First-principles data

DFT-r2SCAN gives a Zn atom (bonded to 4 O; 2.54 Å from the defect) at interstitial H (charge -1; as H on metal; nearest metals Zn at 1.6 Å, Zn at 1.7 Å, Zn at 2.5 Å, Zn at 2.9 Å and Zn at 3.1 Å) in amorphous InGaZnO4 of low density (5.53 g/cm³) (remark: such values missed their lab check; a learned potential made the glass; usually not the lowest form at this charge; includes a lasting rearrangement of the glass; the sign means little, as η is near 1) a ⁶⁷Zn C_Q of -26.6 MHz and an electric field gradient asymmetry parameter of 0.92.

DFT-r2SCAN gives a Zn atom (bonded to 4 O; 2.52 Å from the defect) at interstitial H (charge +1; as a hydroxyl; nearest metals Zn at 2.2 Å, Zn at 2.5 Å, Zn at 2.5 Å, In at 2.7 Å and Zn at 3.1 Å) in In-Ga-Zn oxide (amorphous, 1:1:2 metal atomic ratio) (remark: such values missed their lab check; a learned potential made the glass) a ⁶⁷Zn C_Q of -10.1 MHz and an electric field gradient asymmetry parameter of 0.82.